Task: estimate the r²SCAN result for Y2ZnSi (space group C2/m).
Answer: near-Fermi-level density of states (DOS, window half-width ≈ 0.4 eV) 0.460 states/eV per atom, VRH shear modulus G 35.96 GPa, VRH Young's modulus 92.71 GPa, isotropic Poisson ratio (VRH) 0.289, longitudinal sound velocity vl (polycrystalline) 4.852 km s⁻¹ and shear sound speed (polycrystalline) 2.644 km s⁻¹

Q: What does GGA-PBEsol give for CeCu2In (space group Fm-3m)?
A: The near-Fermi-level density of states (DOS, window half-width ≈ 0.4 eV) is 2.054 states/eV per atom.

Q: What does r²SCAN give for a neutral Y-on-Hf antisite in Y2HfZrN4 (space group P2/m) (32-atom cell)?
A: The near-Fermi-level density of states (DOS, window half-width ≈ 0.4 eV) is 0.201 states/eV per atom.

Q: What does GGA-PBEsol give for the Cu_Co defect in CoAg2Al2 (space group R3m) (1 in 7)?
A: The near-Fermi-level density of states (DOS, window half-width ≈ 0.4 eV) is 0.567 states/eV per atom, the degree of spin polarisation around EF is -23.20 %, the net μ_spin per cell is 5.462 Bohr magnetons and the maximum spin magnetic moment on a single atom is 0.972 Bohr magnetons.

Q: What does HSE give for the Pb_Ge defect in D019 Fe3Ge (space group P63/mmc) (25% Pb) (remark: doubtful: the cells may be in different spin or electronic states, so their differences needn't come from the stated change)?
A: The near-Fermi-level density of states (DOS, window half-width ≈ 0.4 eV) is 0.358 states/eV per atom, the degree of spin polarisation around EF is -33.46 %, the net μ_spin per cell is 34.98 Bohr magnetons and the maximum spin magnetic moment on a single atom is 3.106 Bohr magnetons.

Q: What does HSE give for Y3Rh2AgIn3 (space group P31m)?
A: The near-Fermi-level density of states (DOS, window half-width ≈ 0.4 eV) is 0.497 states/eV per atom.

Task: estimate the HSE result for Ta3VCr7Al (space group P3m1).
Answer: near-Fermi-level density of states (DOS, window half-width ≈ 0.4 eV) 0.496 states/eV per atom

Q: What does r²SCAN give for the Zr_Ti defect in TiPd2Zn (space group I4/mmm) (1 in 8) (remark: doubtful: the average over energy may be far from the value at the Fermi level itself, and can even change the other way)?
A: The near-Fermi-level density of states (DOS, window half-width ≈ 0.4 eV) is 0.705 states/eV per atom.

Task: estimate the GGA-PBEsol result for a neutral Ni vacancy (next to 2 Fe, 8 Ni and 2 Pt) in MnFePt2Ni12 (space group P4/mmm) (32-atom cell).
Answer: near-Fermi-level density of states (DOS, window half-width ≈ 0.4 eV) 1.327 states/eV per atom, net μ_spin per cell 27.8 Bohr magnetons and maximum spin magnetic moment on a single atom 3.237 Bohr magnetons

Task: estimate the PBEsol+SOC result for Co3Cu4Al7 (space group P4/mmm) (remark: doubtful).
Answer: near-Fermi-level density of states (DOS, window half-width ≈ 0.4 eV) 0.386 states/eV per atom, maximum spin magnetic moment on a single atom 0.512 Bohr magnetons and maximum absolute site-resolved orbital moment m_orb 0.022 Bohr magnetons

Task: estimate the OFR2 result for Y3PdNiCuAl3 (space group P3).
Answer: near-Fermi-level density of states (DOS, window half-width ≈ 0.4 eV) 0.698 states/eV per atom

Q: What does r²SCAN give for Ru3Pt2 (space group I4/mmm)?
A: The near-Fermi-level density of states (DOS, window half-width ≈ 0.4 eV) is 1.044 states/eV per atom.

Task: estimate the GGA-PBEsol result for Fe7Ni (space group P4/mmm) (remark: doubtful).
Answer: near-Fermi-level density of states (DOS, window half-width ≈ 0.4 eV) 1.323 states/eV per atom, degree of spin polarisation around EF 9.07 % and maximum spin magnetic moment on a single atom 1.777 Bohr magnetons

Task: estimate the GGA-PBEsol result for Eu substituting for Sr in SrCuAl2 (space group R-3m) (1 in 8).
Answer: near-Fermi-level density of states (DOS, window half-width ≈ 0.4 eV) 0.760 states/eV per atom, degree of spin polarisation around EF 22.34 %, net μ_spin per cell 7.927 Bohr magnetons and maximum spin magnetic moment on a single atom 6.869 Bohr magnetons

Task: estimate the GGA-PBEsol result for the I_Te defect (site 1 of 2) in Sc8Bi3AsTe4 (space group R-3m) (1 in 8).
Answer: near-Fermi-level density of states (DOS, window half-width ≈ 0.4 eV) 0.524 states/eV per atom

Q: What does r²SCAN give for the Sc_Nb defect in MgNbPd6 (space group P4/mmm) (1 in 4)?
A: The near-Fermi-level density of states (DOS, window half-width ≈ 0.4 eV) is 0.609 states/eV per atom.

Q: What does r²SCAN give for the Na_Ca defect in CaScSe2 (space group P4/mmm) (1 in 8)?
A: The near-Fermi-level density of states (DOS, window half-width ≈ 0.4 eV) is 0.420 states/eV per atom.

Q: What does BEEF-vdW give for Ta5WPt2 (space group P-4m2)?
A: The near-Fermi-level density of states (DOS, window half-width ≈ 0.4 eV) is 1.008 states/eV per atom and the mixing enthalpy with respect to Pm-3n W3Pt and Pm-3n Ta3Pt is -1.523 meV/atom.

Task: estimate the r²SCAN result for Ga3Bi (space group P4mm).
Answer: near-Fermi-level density of states (DOS, window half-width ≈ 0.4 eV) 0.453 states/eV per atom

Q: What does r2SCAN+SOC give for a neutral Mg vacancy (site 3 of 3) in SrMg6Sn2 (space group P4/mmm) (36-atom cell)?
A: The near-Fermi-level density of states (DOS, window half-width ≈ 0.4 eV) is 0.315 states/eV per atom.

Task: estimate the vdW-DF2 result for Pd substituting for Au in Mg4AuZn3 (space group R-3m) (1 in 4).
Answer: near-Fermi-level density of states (DOS, window half-width ≈ 0.4 eV) 0.335 states/eV per atom

Q: What does r2SCAN+SOC give for TaNb4Si3 (space group C2/c)?
A: The near-Fermi-level density of states (DOS, window half-width ≈ 0.4 eV) is 0.507 states/eV per atom.

Task: estimate the GGA-PBEsol result for SrCaCu2As2 (space group P-3m1).
Answer: near-Fermi-level density of states (DOS, window half-width ≈ 0.4 eV) 0.192 states/eV per atom

Q: What does r²SCAN give for the Sn_Pb defect (8-fold site) in Th5Pb4 (space group P63/mcm) (1 in 16)?
A: The near-Fermi-level density of states (DOS, window half-width ≈ 0.4 eV) is 0.777 states/eV per atom.